LiBa5GaN3F5 (space group Pnma) was studied in DFT-r2SCAN, where its conduction-band effective mass equals 2.30 m0.

Within DFT-r2SCAN, GeV₄S₈ (space group F4̄3m, No. 216) is found to have an average QTAIM atomic volume of Ge of 14.0 Å^3, an average QTAIM atomic volume of V of 9.4 Å^3 and an average QTAIM atomic volume of S of 22.9 Å^3.

CuNiCoO4 (space group Imma) was studied in r2SCAN+U, where its E_f equals -1.0 eV atom⁻¹.

thulium tritelluride (space group Cmcm, No. 63) was studied in r2SCAN+rVV10 (remark: 4f levels left out), where its calculated bandgap energy equals 0.0 eV.